Computed values

HLE16 run on CdAt2 [P-3m1, trigonal], two-dimensional crystal, 3 ML finished: electron affinity (EA) = 4.8 eV
HISS run on Sn2Ge3SeTe4 [R3m, rhombohedral], (11-20) slab, t_film = 8.7 Å finished: electron affinity (EA) = 3.9 eV
HISS run on InBiS, Te substituting for S in a sheet, 1 in 12 finished: electron affinity (EA) = 3.2 eV
HISS run on YClBr2 [C2/m], sheet, 3 layers finished: electron affinity (EA) = 3.1 eV
PBEsol run on VNICl3, Cl-site S (site 3 of 3) in a sheet, with 8.33% sulfur (remark: doubtful) finished: electron affinity (EA) = 6.2 eV
r2SCAN+D3(BJ) run on SrO2 [Cmcm], (100) surface, 12.9 Å film finished: electron affinity (EA) = 1.3 eV
LDA run on Ca2CdBi2 [Cmc2_1, orthorhombic], (100) slab, t_film = 9.5 Å finished: electron affinity (EA) = 3.9 eV
TASK run on BaSr3Sb2O [I4mm], (100) surface, 12.4 Å film finished: electron affinity (EA) = 1.5 eV
HSEsol run on CaMnF6 [C2/m, monoclinic], (100) slab, t_film = 11.7 Å finished: electron affinity (EA) = 5.6 eV
r2SCAN+rVV10 run on Sr2ZrO4 [Pbam, orthorhombic], (010) slab, t_film = 15.3 Å finished: electron affinity (EA) = 1.1 eV
LDA run on AlBAs2 [P-4m2, tetragonal], (100) slab, t_film = 9.1 Å finished: electron affinity (EA) = 4.7 eV
HSE06 run on antiferroelectric NaCN, (001) slab, t_film = 4.9 Å finished: electron affinity (EA) = 1.8 eV